{"compound": "trigonal NbSi2O6", "space_group": "P-31m, trigonal", "system": "uniaxial [0001] strain of -0.75%", "method": "DFT (PBEsol)", "calculated band gap [eV]": 0.00}